Simulation summary

compound, symmetry, system, method, remark, result
polar orthorhombic (Pca21) Hf0.5Zr0.5O2 with Se on 1.56% of the anion sites, -, "unstressed, one Hf16Zr16O63Se special quasi-random structure, single-domain, long axis labelled 1, positive 3 along the polarization relative to the fluorite parent phase", DFT-LDA, not checked against measurements, piezoelectric constant e33 -1.49 C/m²; piezoelectric constant e31 -1.17 C/m²; piezoelectric constant e32 -1.34 C/m²; piezoelectric constant e15 -0.08 C/m²; piezoelectric constant e24 0.69 C/m²
gas-phase dissociative electron attachment e⁻ + TiCl3(dmae) → TiCl2(dmae) + Cl⁻, -, dmae: 2-dimethylaminoethoxo, ωB97M-V//ωB97X-D3(BJ), not checked against measurements, thermochemical threshold energy at 0 K -0.30 eV
TaN, P-6m2, Ga in an interstitial position, r2SCAN meta-GGA, not checked against measurements; it pushes an atom of N off its site, solution energy (against bulk Ga) 10.61 eV
OH-terminated m-ZrO2(-111) (4.5 bridging OH nm⁻²), -, "C atom (bonded to H, 2 C and Hf; one of 2 alike) of intact adsorbed HfCp(NMe2)3, coverage = 0.75/nm2", r2SCAN+rVV10, "partly dissociated, with a bond stretched by over 18%; at best metastable, as a reacted form is lower; a bond of the surface opens", bond length C-H 1.08 Å; shortest bond length C-C 1.42 Å; longest bond length C-C 1.43 Å; bond length C-Hf 2.58 Å; height above the adsorbate-free surface's top heavy atom 3.1 Å
3R-InSe, -, Fe in an interstitial position, DD-RSH-CAM, a lower state may be missing; a charge may not be stable; this method missed its lab check on levels, zero phonon line (hole capture at charge +1) 1.20 eV; relaxation energy (hole capture at charge +1) 0.18 eV; mean phonon energy (hole capture at charge +1) 17 meV; lower bound on the Huang Rhys factor (hole capture at charge +1) 10.5; classical barrier to nonradiative capture (hole capture at charge +1) 1.47 eV; emission peak if radiative (hole capture at charge +1) 1.02 eV
zinc-blende GaAs, F-43m, "B on Ga's site next to a vacancy of Ga, charge -1, spin 1, about Cs symmetry, nucleus: As with 4 Ga at 2.45 to 2.48 Å, 7.9 Å from the atom with the most spin, mean of 2 alike", HSE06 hybrid DFT, the isotropic part lacks core polarization; in a test radical the isotropic part was over 25% off the all-electron value, principal ⁷⁵As hyperfine value (smallest in size) 0.37 MHz; principal ⁷⁵As hyperfine value (middle in size) 0.70 MHz; principal ⁷⁵As hyperfine value (largest in size) 24.9 MHz
N on O's site near the interface of amorphous SiO2 on amorphous InGaZnO4 (model 2), -, distance from interface 2 into the amorphous InGaZnO4: 3.5 Å, r2SCAN meta-GGA, one site in one model; one charge is only metastable; the glass itself may hold the carrier; includes a wider rearrangement of the stack; the same calculation in HSE06 missed its lab check, transition level above valence band of amorphous InGaZnO4 (+1/0) -0.39 eV
Ar at the (10-11)[1-210] symmetric tilt grain boundary in hcp Ru, -, one solute atom per 0.66 nm², RPBE, only its sign in r2SCAN was checked against measurements, Rice-Wang change in the work of separation per solute atom (negative if embrittling) (solute at its most stable site on either fracture surface) -8.13 eV
amorphous indium-gallium oxide (1:5 In:Ga), -, "O atom (bonded to 3 Ga; 2.38 Å from the defect) at an O vacancy with one H 4.1 Å away (charge +1; as H on metal; the missing O was bonded to 3 Ga; the metals nearest to the vacant site are Ga at 2.2 Å, Ga at 2.6 Å, Ga at 2.9 Å, Ga at 3.1 Å and Ga at 3.1 Å)", r2SCAN meta-GGA, such values missed their lab check; a learned potential made the glass, quadrupole coupling C_Q of ¹⁷O 5.49 MHz; field-gradient asymmetry η 0.37
reaction Al(CH3CH(CH2)CH3)3* → Al(CH3CH(CH2)CH3)2* + CH3CH(CH2)CH3* on Al-terminated RuAl(100) precovered with 1.2 dmbd per nm², -, "1.61 nm² cell, dmbd: 2,3-dimethylbutadiene", optB88-vdW//rev-vdW-DF2, the same calculation in rev-vdW-DF2 missed its lab check on clean surfaces' barriers, activation barrier from the adsorbed reactant 1.22 eV
protolytic elimination of H2 from GeH(OCH3)3 + CH3OH to form Ge(OCH3)4 in the gas phase, -, -, ωB97M-V//ωB97X-D3(BJ), -, reaction enthalpy at 298 K -37.8 kJ/mol; Gibbs energy of reaction at 100 °C and 1 bar -16.4 kJ/mol; Gibbs energy of reaction at 200 °C and 1 bar -10.2 kJ/mol; Gibbs energy of reaction at 300 °C and 1 bar -4.2 kJ/mol; Gibbs energy of reaction at 400 °C and 1 bar 1.6 kJ/mol
polar orthorhombic (Pca21) Hf0.5Zr0.5O2 with Ba on 6.25% of the cation sites and compensating vacancies on 3.12% of the O sites, -, "clamped to the polar phase's (111) plane at +2% biaxial strain, in its own lowest orientation, one quasi-random Hf15Zr15Ba2O62 cell", r2SCAN+rVV10, the best-oriented polar phase is strongly distorted, effective coordination number of O 3.2; mean bond length of O 2.139 Å